First-principles data

compound & case & functional & remark & maximum depth d_max of Kr below the topmost host atom (negative above it) [angstrom] & minimum projectile–Ru distance along the trajectory [angstrom] & maximum recoil energy of any Ru target atom [eV] \\
\hline
bare Ru(0001) surface & one impact of a neutral 25 eV Kr atom, normal incidence, impact parameter 0.77 Å to a topmost Ru and 1.30 Å to a second Ru 2.0 Å below the top, T = 0 K & r2SCAN molecular dynamics & one trajectory, not a mean & -1.11 & 1.70 & 11.17 \\